According to GGA-PBEsol, AgAu2Al3In (Amm2) has a calculated band gap of 0.0 eV.
At the GGA-PBEsol level, V2CS (P63/mmc) shows a bulk modulus of 220 GPa.
According to r²SCAN, Ni3O4 (Cmmm) (+3% biaxial strain in the (001) plane) has a longest distance from O to its first shell of neighbours of 2.055 Å and a strain normal to the (001) plane of -2.273 %.
At the r2SCAN+rVV10 level, PbMgSe2 (Pmmn) shows a bulk modulus of 25 GPa.
According to GGA-PBEsol, MnFe2Pt2Co5 (P4mm) has a density of 11.94 g/cm³, a mean distance to the nearest neighbour of 2.443 Å, a lattice constant a of 2.801 Å, a lattice constant c of 15.10 Å and a mean distance from the Co site to its 12 nearest neighbours of 2.591 Å.
At the r²SCAN level, Co7Ir (P4/mmm) shows a net magnetic moment of 1.8 μB per atom.
According to GGA-PBEsol, Mo5Pd (Cmmm) has a volume of 15 Å³ per atom.
According to r2SCAN+rVV10, C7H5Bi (Pc) has a formation energy of 0.4 eV per atom.
According to GGA-PBEsol, Ba2CrNbO6 (Fm-3m) (+1.6% uniaxial strain along [111]) (remark: not the ground state) has a mean electron effective mass of 0.56 electron masses.
According to mBEEF, Hf5N4 (I4/m) has a calculated band gap of 0.0 eV.
At the GGA-PBEsol level, TaCuSi (P63/mmc) shows a volume of 14 Å³ per atom.
According to vdW-DF-cx, TiPtS2Te2 (P2/m) has a volume of 22 Å³ per atom.
According to rVV10, C4H20B4I2N2O6 (P-1) (at 3 GPa) has a bulk modulus of 31 GPa.
According to HSE, Be2GeSiAs4 (Fmm2) has a volume of 19 Å³ per atom.
At the PET-OMAD-S (machine-learned potential) level, Sc4PtAg3 (P4/mmm) shows an elastic constant C44 of 53.51 GPa, a Poisson's ratio (Hill average) of 0.332, a longitudinal speed of sound in a polycrystal of 4.309 km/s, a transverse speed of sound in a polycrystal of 2.161 km/s and an elastic Debye temperature of 271.5 K.
According to GGA-PBEsol, Be2Mg3Se2Te3 (R3m) (+1% biaxial strain in the (0001) plane) has a mean electron effective mass of 0.22 electron masses.
At the r2SCAN0 level, MgGeS3 (C2/c) shows a calculated smallest direct gap of 3.562 eV.
According to DFT-LDA, VNi2Pb (P21/m) (remark: doubtful: it includes the strain energy of another functional's geometry) has a formation energy of 0.2 eV per atom.
According to MGGAC, ordered Mo0.5W0.5Pt2 (C2/m) (-1.6% biaxial strain in the (100) plane) has a calculated band gap of 0.0 eV.
According to SevenNet-l3i5 (machine-learned potential), Na2Ga2GeSn (P-6m2) has a bulk modulus of 34 GPa.
According to GGA-PBEsol, ZrCrSi4C6 (Pmm2) has a volume of 11 Å³ per atom.
At the MEAM (force field) level, Co2FeNi3 (P4/mmm) shows a volume of 11 Å³ per atom.
According to r²SCAN, Sb3Se3O (P63/m) (on the lattice of Bi3Se3O) (remark: doubtful) has a density of states within about 0.4 eV of the Fermi level of 0.257 states/eV per atom.
According to HSE, CrFCl2 (Immm) has a net magnetic moment of 0.8 μB per atom.
According to HSE06+D3, C7H7ClO4 (P-1) has a calculated band gap of 3.8 eV.
According to HSE06+D3(BJ), C3H6N8 (P-1) (at 0.5 GPa) (remark: doubtful) has a hole mass (harmonic mean over directions) of 2.545 m_e.
At the PBEsol+SOC level, UPb (P4/mmm) shows a density of states within about 0.2 eV of the Fermi level of 2.903 states/eV per atom, a largest spin moment on one atom of 2.361 μB and a largest orbital moment on one atom, in size of 1.866 μB.
According to AM05, Hf5Os4Co (P4/mmm) (-3% biaxial strain in the (001) plane) has a density of states within about 0.2 eV of the Fermi level of 0.437 states/eV per atom and a largest spin moment on one atom of 0.768 μB.
As measured, unstrained Ti (P63/mmc) has a band gap of 0 eV (a metal, no gap). According to TM, Ti (titanium) (R-3m) (+1.6% uniaxial strain along [1-100]) has a calculated band gap of 0.0 eV.
According to HSE06+D3(BJ), C4H4TlI3N2 (P-1) (+1.5% uniaxial strain along [010]) has a volume of 20 Å³ per atom.
At the r²SCAN level, TiNiAl6 (C2/m) (C2/m order with 50% unlike pairs) shows a volume of 15 Å³ per atom.
According to GGA-PBEsol, Co4NiAl3 (P4mm) (+1.12% shear strain between [001] and [100]) has a density of states within about 0.2 eV of the Fermi level of 0.587 states/eV per atom, a spin polarisation near the Fermi level of -25.74 %, a largest spin moment on one atom of 1.757 μB, an energy relative to the unstrained cell of 0.604 meV/atom and a shear stress of 1.485 GPa.